At the DFT (PBEsol) level, orthorhombic Nb₃HfN₄ (space group Imm2, #44) shows an electronic DOS in a window of about ±0.2 eV centered on the Fermi energy of 0.334 states/eV per atom.
According to DFT (PBE), tetragonal AlRuLa₂O₆ (space group P4/mmm, #123) (remark: doubtful: it includes the strain energy of another functional's geometry) has a formation enthalpy of -2.55 eV atom⁻¹.
At the r2SCAN meta-GGA level, pyrophanite (manganese metatitanate) (space group R3̄, #148) shows a calculated lowest direct band-gap energy E_dir of 1.771 eV.
At the r2SCAN meta-GGA level, hexagonal ReTiS₄ (space group P6̄m2, #187) (cell parameters taken from TiReSe₄) shows an electronic DOS in a window of about ±0.2 eV centered on the Fermi energy of 0.514 states/eV per atom, a spin polarisation near the Fermi level of 38.82 % and a largest local magnetic moment (spin contribution) of 0.210 Bohr magnetons.